Calculated properties

loss of one O atom from adsorbed CFO to the Ru(0001) surface, leaving CF* and O* | rev-vdW-DF2 (remark: this method missed its lab check) | E$_{TS}$ − E$_{IS}$, with the adsorbed reactant as initial state 1.15 eV